[HSE06-D3(BJ)//r2SCAN+rVV10] wurtzite CoO(0001) with 5.7 bridging OH per nm² (a model of cobalt's native oxide), bis(dimethylamino)dimethylsilane adsorbed, 1.40 nm² cell (remark: not checked against measurements; includes a rearrangement of the surface): molecular adsorption energy, E(surface + molecule) − E(surface) − E(molecule) = -0.97 eV